orthorhombic Ca$_3$GeH$_2$ (Cmcm, #63) by DFT-r2SCAN → density ρ 2.65 g/cm^3, formation energy with respect to competing phases 23 meV atom⁻¹, cohesive energy E$_c$ 3.15 eV/atom
tetragonal ThSbSe (P4/nmm, #129) by DFT-r2SCAN → density ρ 8.90 g/cm^3, formation energy with respect to competing phases 35 meV atom⁻¹, cohesive energy E$_c$ 5.12 eV/atom, total DOS at the Fermi energy 0.44 per eV per atom
antiperovskite InLu$_3$N (Pm-3m, #221) by DFT-r2SCAN → density ρ 10.75 g/cm^3, formation energy with respect to competing phases -67 meV atom⁻¹, cohesive energy E$_c$ 5.18 eV/atom, total DOS at the Fermi energy 0.37 per eV per atom
rhombohedral Bi$_2$AgTe$_4$ (R-3m, #166) by r2SCAN+rVV10 → density ρ 7.89 g/cm^3, formation energy with respect to competing phases 39 meV atom⁻¹, cohesive energy E$_c$ 2.78 eV/atom, total DOS at the Fermi energy 0.71 per eV per atom
orthorhombic Sn$_7$HfO$_{16}$ (Immm, #71) by r2SCANh → density ρ 7.27 g/cm^3, formation energy with respect to competing phases 13 meV atom⁻¹
hexagonal Nb$_2$MgB$_6$ (P6/mmm, #191) by DFT-r2SCAN → density ρ 5.41 g/cm^3, formation energy with respect to competing phases 32 meV atom⁻¹, cohesive energy E$_c$ 6.34 eV/atom, total DOS at the Fermi energy 0.29 per eV per atom
Ga2GeTe2 (P3m1) by r2SCAN+D4 → density ρ 5.36 g/cm^3, formation energy with respect to competing phases 2 meV atom⁻¹
TlAsSe3 (R3m, rhombohedral) by r2SCAN+rVV10 → density ρ 6.94 g/cm^3, formation energy with respect to competing phases 109 meV atom⁻¹, cohesive energy E$_c$ 2.82 eV/atom
trigonal LiGeSbSe$_3$ (P3m1, #156) by r2SCAN+rVV10 → density ρ 5.32 g/cm^3, formation energy with respect to competing phases 47 meV atom⁻¹, cohesive energy E$_c$ 3.29 eV/atom
tetragonal Ga$_3$IrBa (I4mm, #107) by r2SCAN+rVV10 → density ρ 8.39 g/cm^3, formation energy with respect to competing phases 88 meV atom⁻¹, cohesive energy E$_c$ 4.29 eV/atom, total DOS at the Fermi energy 0.53 per eV per atom
rock-salt HfN (Fm-3m) by DFT-r2SCAN → density ρ 13.80 g/cm^3, cohesive energy E$_c$ 7.45 eV/atom, total DOS at the Fermi energy 0.298 per eV per atom [observed: density = 13.94 g/cm³ (cubic, theoretical (X-ray) density), cohesive energy = 7.57 eV per atom (cubic, atomization energy from thermochemical data at 298 K)]
NdZnSbO (P4/nmm) by DFT-r2SCAN → density ρ 6.93 g/cm^3, formation energy with respect to competing phases -46 meV atom⁻¹
tetragonal ordered CdTe$_{0.5}$Se$_{0.5}$ (I-42d, #122) by DFT-r2SCAN → density ρ 5.63 g/cm^3, formation energy with respect to competing phases 8 meV atom⁻¹, cohesive energy E$_c$ 2.39 eV/atom
Lu4AlN3 (P63/mmc) by r2SCAN+rVV10 → density ρ 10.20 g/cm^3, formation energy with respect to competing phases 67 meV atom⁻¹, cohesive energy E$_c$ 6.23 eV/atom, total DOS at the Fermi energy 0.22 per eV per atom
tetragonal Pt$_4$Sr$_2$As$_2$P (I-4m2, #119) by DFT-r2SCAN → density ρ 10.54 g/cm^3, formation energy with respect to competing phases 21 meV atom⁻¹, cohesive energy E$_c$ 4.91 eV/atom, total DOS at the Fermi energy 0.63 per eV per atom
ZnH2C4O4 (C2/c) by DFT-r2SCAN → density ρ 2.49 g/cm^3, formation energy with respect to competing phases 189 meV atom⁻¹, cohesive energy E$_c$ 5.17 eV/atom